Computed values

CuZn4Ga (I4/mcm) by r2SCAN → average Bader charge of Cu -0.42 e, average Bader charge of Zn 0.10 e, average Bader charge of Ga 0.01 e
intermetallic Nb2Pt3 (Immm) by r2SCAN → average Bader charge of Nb 1.34 e, average Bader charge of Pt -0.89 e
ScNiPtZn (I-4m2) by r2SCAN → average Bader charge of Sc 1.60 e, average Bader charge of Ni -0.34 e, average Bader charge of Pt -1.42 e, average Bader charge of Zn 0.16 e
intermetallic Au6GaSn (R-3) by r2SCAN → average Bader charge of Au -0.28 e, average Bader charge of Ga 0.82 e, average Bader charge of Sn 0.88 e
intermetallic TiNbPd6 (P4/mmm) by r2SCAN → average Bader charge of Ti 1.53 e, average Bader charge of Nb 1.45 e, average Bader charge of Pd -0.50 e
AgCu2SiF8 (P-1) by r²SCAN+U → average Bader charge of Ag 0.80 e, average Bader charge of Cu 1.14 e, average Bader charge of Si 3.42 e, average Bader charge of F -0.81 e
Hg7P4Br6 (P21/c) by r²SCAN+rVV10 → average Bader charge of Hg 0.46 e, average Bader charge of P -0.03 e, average Bader charge of Br -0.52 e
CaBiNiO(PO4)2 (Pnma) by r²SCAN+U → average Bader charge of Ca 1.69 e, average Bader charge of Bi 2.26 e, average Bader charge of Ni 1.42 e, average Bader charge of P 3.86 e, average Bader charge of O -1.45 e
intermetallic Y3Au4Zn7 (C2/m) by r2SCAN → average Bader charge of Y 1.77 e, average Bader charge of Au -1.37 e, average Bader charge of Zn 0.02 e
Ba3Bi2TeO9 (P-3c1) by r2SCAN → average Bader charge of Ba 1.60 e, average Bader charge of Bi 1.94 e, average Bader charge of Te 3.35 e, average Bader charge of O -1.34 e
SrCuP2O7 (P21/c) by r2SCAN → average Bader charge of Sr 1.72 e, average Bader charge of Cu 1.29 e, average Bader charge of P 3.87 e, average Bader charge of O -1.54 e
intermetallic BaPtAuZn2 (I4mm) by r2SCAN → average Bader charge of Ba 1.33 e, average Bader charge of Pt -1.14 e, average Bader charge of Au -0.89 e, average Bader charge of Zn 0.35 e
strontium rhodium silicide (SrRh3Si7) (R-3c) by r2SCAN → average Bader charge of Sr 1.32 e, average Bader charge of Rh -1.07 e, average Bader charge of Si 0.27 e
rubidium cerium silver selenide (RbCeAgSe3) (Cmcm) by r²SCAN+rVV10 → average Bader charge of Rb 0.81 e, average Bader charge of Ag 0.17 e, average Bader charge of Ce 1.83 e, average Bader charge of Se -0.94 e
rutile tantalum dioxide by r2SCAN → average Bader charge of Ta 2.59 e, average Bader charge of O -1.29 e
Ca4HgSn2 (R-3m) by r2SCAN → average Bader charge of Ca 1.35 e, average Bader charge of Hg -0.92 e, average Bader charge of Sn -2.25 e
AgCo(SeO4)2 (C2/m) by r²SCAN+U → average Bader charge of Ag 1.14 e, average Bader charge of Co 1.55 e, average Bader charge of Se 2.96 e, average Bader charge of O -1.08 e
intermetallic ScPdSn (P-62c) by r2SCAN → average Bader charge of Sc 1.58 e, average Bader charge of Pd -1.33 e, average Bader charge of Sn -0.25 e
Zr6SnSb2 (P-62m) by r2SCAN → average Bader charge of Zr 0.96 e, average Bader charge of Sn -2.01 e, average Bader charge of Sb -1.89 e
Fr2Li3At5 (C2/m) by r²SCAN+rVV10 → average Bader charge of Fr 0.80 e, average Bader charge of Li 0.90 e, average Bader charge of At -0.86 e
C12H16Cl2MnN2O3 (P-1) by r²SCAN+rVV10 → average Bader charge of N -1.37 e, average Bader charge of H 0.22 e, average Bader charge of Mn 1.49 e, average Bader charge of C 0.25 e, average Bader charge of O -1.23 e, average Bader charge of Cl -0.75 e
Na2MgMnO4 (P2/m) by r²SCAN+U → average Bader charge of Na 0.86 e, average Bader charge of Mg 1.74 e, average Bader charge of Mn 1.97 e, average Bader charge of O -1.36 e
SrIr2Si2 (Fddd) by r2SCAN → average Bader charge of Sr 1.45 e, average Bader charge of Ir -1.93 e, average Bader charge of Si 1.20 e
rubidium aluminum chloride (Rb3AlCl6) (P21/c) by r²SCAN+rVV10 → average Bader charge of Rb 0.87 e, average Bader charge of Al 2.48 e, average Bader charge of Cl -0.85 e